First-principles data

| Formula | Space group | Theory | Energy of mixing from Pb2OPo and Ca2OPo in the P4/nmm structure [meV/atom] |
|---|---|---|---|
| orthorhombic Ca1 O2 Pb3 Po2 | No. 74 | r2SCAN | 71.21 |